monoclinic Ba2CaCdTi2Se8 [Pm, no. 6]; PET-OMat-S+D3(BJ) (machine-learned potential) (remark: doubtful: the cell and its end members may not have kept one structure); mixing enthalpy with respect to P21/m BaCdTiSe4 and P21/m BaCaTiSe4: 14.14 meV atom⁻¹